Calculated properties

crystal	space group	case	theory	remark	result
monoclinic hafnium dioxide	-	Zr_Hf-Si_Hf, charge -1, spin 1/2, about C1 symmetry, nucleus: O with 1 Si at 1.67 Å and 2 Hf at 2.10 to 2.18 Å, 1.67 Å from the atom with the most spin	r2SCAN on HSE06 geometries	-	¹⁷O CQ -2.78 MHz; Voronoi spin population of the atom 0.052 electrons
amorphous indium gallium zinc oxide with an atomic ratio of In:Ga:Zn = 2:1:3	-	36 Zn atoms, defect-free, melt-quenched sample 5	LAK on r2SCAN geometries	such values missed their lab check; a learned potential made the glass	mean absolute ⁶⁷Zn quadrupolar coupling constant C_Q over all sites 21.6 MHz; mean absolute ⁶⁷Zn quadrupolar coupling constant C_Q over the 29 sites coordinated by 4 O atoms 21.1 MHz; mean absolute ⁶⁷Zn quadrupolar coupling constant C_Q over the 6 sites coordinated by 5 O atoms 19.1 MHz
Mg substituting for Al at the Σ3 (111)[11̄0] symmetric tilt grain boundary in RuAl with the CsCl structure	-	most open Al substitutional site, solute coverage 1/0.62 nm⁻²	DFT (r2SCAN)	not checked against measurements	segregation energy relative to a substitutional site in bulk RuAl (negative = favorable segregation) -1.07 eV
amorphous indium gallium zinc oxide with an atomic ratio of In:Ga:Zn = 1:3:2	-	O atom (neighbours Ga at 1.84 Å (which has 3 O), Zn at 1.94 Å (4 O), Ga at 2.17 Å (5 O), In at 2.28 Å (5 O); 2.93 Å from the defect) at interstitial H (charge -1; as H on metal; nearest metals Ga at 1.6 Å, Zn at 1.8 Å, Ga at 3.1 Å, In at 3.2 Å and Ga at 3.3 Å)	LAK ΔSCF on r2SCAN geometries	not checked against measurements; a learned potential made the glass; usually not the lowest form at this charge; without the cell's charged background, about 0.2 eV higher per unit of positive charge	XPS chemical shift ΔEb of the O 1s level relative to its mean in the defect-free film -0.05 eV
gaseous RhClI2	-	-	ωB97M-V//ωB97X-D3(BJ)	a ground state's spin is unsure	ground-state spin multiplicity (2S+1) 1
a free-standing (111) film of 6 cation layers cut from polar orthorhombic (Pca21) ZrO2	-	polar axis c, with 1 × (OH⁻ added on the positive face and H⁺ added on the negative face), doped with 2 Gd for Zr and 1 O vacancy per 46 Å² cell, dopants in the outermost cation layer at the polarization's positive face	PBEsol on r2SCAN+rVV10 geometries	not checked against measurements; includes a lasting rearrangement of the host; sensitive to the arrangement of H	E_vac offset change vs. undoped film (P+ face minus P− face) -0.79 eV
near-interfacial nitrogen vacancy in the Si₃N₄/Si(001) system	-	0.5 Å into the Si from interface 2, at a site bonded to 3 Si	hybrid DFT (HSE06)	one site in one model; the carrier is trapped on other atoms nearby; its rebonding leaves an atom further out short of a bond; this method missed its lab check	isotropic Si-29 hyperfine coupling constant of the atom with the largest spin density, charge state 0 -212.2 MHz
ordered Hf₀.₅Zr₀.₅O₂	No. 7	V_O-Sr_Hf, polar orthorhombic phase, Hf and Zr in alternate (001) planes, charge -1, spin 1/2, on the O site with 2 Hf and 1 Zr at a mean 2.11 Å, about C1 symmetry, nucleus: Zr with 7 O at 2.04 to 2.27 Å, 3.53 Å from the atom with the most spin	PBEsol on HSE06 geometries	-	⁹¹Zr quadrupole coupling constant CQ 21.6 MHz; Voronoi spin population of the atom 0.011 electrons